HSE06-D3(BJ)//r2SCAN+rVV10 with a ωB97M-V cluster correction gives the etch step (*N)2(*NH)Si(OCH3) + HF(g) → (*N)2SiF(OCH3)···*NH2 (HF adding across the Si-N back bond (to *NH)) on β-Si3N4(0001) with NH2 and NH coverages of 6.0 and 6.0 nm⁻² (supercell cross-section 1.50 nm²) (remark: r2SCAN+rVV10 missed its lab check on barriers) an E(TS) − E(adsorbed reactants) of 1.53 eV.

one-shot HSE06 on r2SCAN+rVV10 orbitals and geometries gives a free-standing (010) film of 6 cation layers cut from non-polar orthorhombic (Pbcn) ZrO2 (indexed on a 5.0 × 5.6 × 5.2 Å cell, with 2 H2O taken up on each face per 26 Å² cell) (remark: this method missed its lab check; the Pbcn crystal isn't quite a minimum; it may have no barrier to the lower form; sensitive to the arrangement of H; only metastable; the k-mesh can miss a band edge) an IP (bulk VBM, average of both sides) of 7.04 eV.

PBEsol on r2SCAN geometries predicts that a neutral vacant Al site in platinum dialuminide [Fm-3m] (remark: not checked against measurements) has a formation energy relative to bulk Al of 2.51 eV.

r2SCAN gives zirconium trialuminide [I4/mmm] (D0₂₃, [001] uniaxial tensile stress, other stress components relaxed to zero) a bond length d of the most stretched Al–Al pair at a tensile strain of 12.5% of 3.201 Å.

PW6B95-D3(BJ)//ωB97X-D3(BJ) gives the gas-phase ligand exchange NbH3Cp2 + AlCl3 → NbH2Cp2Cl + AlHCl2 (remark: not checked against measurements) an enthalpy change of the reaction at 298 K of 61.7 kJ/mol.

PBE0-D3(BJ) on r2SCAN+rVV10 geometries predicts that the reaction Ga-O + NH3 → Ga-NH2 + H-O of one molecule with one Ga-O bond in amorphous phase of Ga2O3 (one site selected for a low-lying transition state and product, d(Ga–O) = 1.79 Å, ∠Ga–O–Ga = 103°, attacked Ga with 4 O neighbors, leaving O with 2 Ga) (remark: not checked against measurements; a learned potential made the glass; other bonds change too; the search is unsure in glasses with a metal; includes a lasting rearrangement of the glass) has a ΔE(free molecule + empty glass → pre-reaction complex) of -1.09 eV.

LAK on r2SCAN geometries gives an In atom (bonded to 6 O at 2.16 to 2.28 Å) in amorphous InGaZnO_x (In/Ga/Zn molar ratio 10/1/1) (undefected host, quenched structure no. 7) (remark: such values missed their lab check, which had only other elements; a learned potential made the glass) a ¹¹⁵In nuclear quadrupole coupling constant (C_Q) of -130 MHz.

r2SCAN+rVV10 gives the band of the Hf-F stretch of F bonded to Hf and Mo (the higher in wavenumber of 2 such; 2 modes per cell) at the reacting site before the step O-MoF5* + H2O → O-MoF4(OH)* + HF (earlier: MoF6 binds at O-H and loses F as HF) on hydroxylated m-HfO2(-111) with 2.3 terminal and 2.3 bridging OH groups per nm² (supercell cross-section 1.3 nm²) (remark: other bonds also changed, which the equation doesn't show) a mean length of the bonds involved in the stretch of 2.074 Å and a Cartesian spring constant between the bonded atoms along the internuclear axis of 8.1 eV/Å².

r2SCAN gives In solute at the Σ13 (510)/[001] symmetrical tilt grain boundary of bcc Mo (substituted for Mo where the boundary is most open, one solute atom per 0.76 nm² of grain boundary) (remark: this method missed its lab check) a segregation energy ΔE_seg from a bulk Mo substitutional site (negative if bound) of -1.31 eV.

PBEsol gives Hf on W's site at the 1/2⟨111⟩ screw dislocation in W [Im-3m] (Burgers vector 1/2⟨111⟩, line along ⟨111⟩, one defect per 8.2 Å of line) a shortest interatomic distance to Hf in the bulk crystal of 2.77 Å and a net charge on the hafnium atom from Löwdin population analysis, in the bulk of -0.13 e.

ωB97X-D3(BJ) predicts that the transition state of the gas-phase ligand exchange NbHF4 + SiH4 → NbH2F3 + SiH3F (singlet path) has a d(Nb–F) of the breaking bond of 2.12 Å, a MBO of the breaking Nb–F bond of 0.36, a d(Si–H) of the breaking bond of 1.72 Å, a MBO of the breaking Si–H bond of 0.39, a r_Nb–H (forming bond) of 1.84 Å and a Mayer bond index for the forming Nb-H bond of 0.57.

HSE06 on r2SCAN geometries predicts that a Ga atom (neighbours O at 1.82, 1.85, 1.85 and 1.90 Å; nearest metal Zn at 2.89 Å; 4.85 Å from the defect) at an O vacancy with one H 3.0 Å away (charge 0; as H on metal; the missing O was bonded to 2 In and 2 Zn; the metals nearest to the vacant site are In at 1.8 Å, Zn at 2.1 Å, Zn at 2.1 Å, Zn at 2.5 Å and Zn at 3.4 Å) in amorphous InGaZnO_x (In/Ga/Zn molar ratio 2/1/3) (remark: not checked against measurements; a learned potential made the glass; the structure isn't a minimum in HSE06; this method's Ga and In couplings were 30 to 70% too small in two measured radicals; the isotropic part lacks core polarization; this form is never the stable one in HSE06) has an isotropic ⁶⁹Ga hyperfine interaction A_iso of 45.2 MHz, a principal value of A(⁶⁹Ga) with the smallest magnitude of 43.0 MHz, a principal ⁶⁹Ga hyperfine coupling constant of intermediate magnitude of 43.4 MHz and a principal ⁶⁹Ga HFCC (largest in magnitude) of 49.1 MHz.